{"compound": "Cs2NaSbF6", "space_group": "Fm-3m", "method": "DFT-HSE06", "calculated direct gap Eg^dir [eV]": 5.71}
{"compound": "BaHgF4", "space_group": "I4/mcm", "method": "DFT-HSE06", "calculated direct gap Eg^dir [eV]": 4.33}
{"compound": "Zn(BF4)2", "space_group": "P-3", "method": "DFT-HSE06", "calculated direct gap Eg^dir [eV]": 9.30}
{"compound": "MnNaAsO4", "space_group": "No. 7", "method": "r2SCAN+U", "calculated direct gap Eg^dir [eV]": 2.93}
{"compound": "AlGaF4", "space_group": "No. 127", "method": "DFT-HSE06", "calculated direct gap Eg^dir [eV]": 4.88}
{"compound": "RbF", "space_group": "No. 221", "method": "DFT-PBE", "calculated direct gap Eg^dir [eV]": 5.90, "experiment": "RbF (Fm-3m): band gap 10.4 eV"}
{"compound": "V2P2O7", "space_group": "No. 12", "method": "r2SCAN+U", "calculated direct gap Eg^dir [eV]": 3.35}
{"compound": "V2RbS2F", "space_group": "No. 123", "method": "r2SCAN+rVV10", "calculated direct gap Eg^dir [eV]": 2.02}